Calculated properties

According to rev-vdW-DF2, ordered W₀.₅Mo₀.₅Se₂ in P6̄m2 (biaxial ε∥ = -1.2%, (0001) plane) has a me* of 0.51 m0.